DFT results

compound, space group, theory, result
CsLaTe₂, R3̄m, HSE06 hybrid DFT, theoretical minimum direct band gap 2.73 eV; theoretical SOC-corrected band gap 1.91 eV; theoretical lowest direct bandgap including spin-orbit interaction 2.46 eV
FKNiO₄S, Pna2₁, r2SCAN+U, theoretical minimum direct band gap 4.49 eV